{"formula": "Sc2AgGa3", "sg": "P3m1, No. 156", "xc": "WC", "theoretical band gap [eV]": 0.00}
{"formula": "MgLa2N2", "sg": "I4/mmm, No. 139", "xc": "optB86b-vdW", "volume [Å³ per atom]": 19.2}
{"formula": "SrMn2Bi2", "sg": "P-3m1, No. 164", "case": "in the unit cell of CaMn2Bi2", "xc": "SevenNet-0 (machine-learned potential)", "lowest optical phonon at the zone centre (negative if imaginary) [cm⁻¹]": 29.07}
{"formula": "tantalum(III) nitride", "sg": "P-62m, No. 189", "case": "biaxially strained by -0.8% in the (0001) plane", "xc": "r2SCAN+D3(BJ)+SOC", "density of states within about 0.2 eV of the Fermi level [states/eV per atom]": 0.085, "energy relative to the unstrained cell [meV/atom]": 3.323, "mean in-plane stress, positive in tension [GPa]": -5.955}
{"formula": "Ta4W", "sg": "R-3m, No. 166", "xc": "DFT-LDA", "density of states within about 0.2 eV of the Fermi level [states/eV per atom]": 1.005}
{"formula": "beta-platinic oxide", "case": "under uniaxial strain of -4.5% in the [001] direction, other dimensions fixed", "xc": "DFT (PBEsol)", "theoretical smallest direct gap [eV]": 1.163}
{"formula": "ordered Rb0.5K0.5O3", "sg": "C2/m, No. 12", "xc": "HSE03", "density of states within about 0.2 eV of the Fermi level [states/eV per atom]": 0.998}
{"formula": "ordered CaHf0.5Zr0.5SbP", "sg": "P2/m, No. 10", "xc": "DFT-LDA", "density of states within about 0.4 eV of the Fermi level [states/eV per atom]": 0.216}
{"formula": "Ta6Te3S", "sg": "Amm2", "case": "-2% uniaxial strain along [010]", "xc": "r2SCAN+D3(BJ)", "density of states within about 0.2 eV of the Fermi level [states/eV per atom]": 0.567, "energy relative to the unstrained cell [meV/atom]": 5.704, "uniaxial stress, positive in tension [GPa]": -4.398}
{"formula": "TiMnRhGe", "sg": "F-43m", "xc": "optB88-vdW", "remark": "without LO-TO splitting", "top optical phonon [cm⁻¹]": 247}
{"formula": "AlZr2Sn", "sg": "I4/mmm", "xc": "r2SCAN meta-GGA", "density of states within about 0.2 eV of the Fermi level [states/eV per atom]": 0.538, "mean Fermi velocity [10⁵ m/s]": 6.108, "Drude plasma energy (mean over directions) [eV]": 5.453, "Drude plasma energy (in the basal plane) [eV]": 5.778, "Drude plasma energy (along c) [eV]": 4.737, "resistivity times mean free path, ρλ (mean over directions) [10⁻¹⁶ Ω m²]": 11.66}
{"formula": "CuBrCl", "sg": "P21/m, No. 11", "case": "in the unit cell of AgBrCl", "xc": "rVV10", "lowest optical phonon at the zone centre (negative if imaginary) [cm⁻¹]": 38.37}